Computed values

[PBEsol] skutterudite Ru₄LaSb₁₂: shear modulus = 54 GPa, Young's modulus = 139 GPa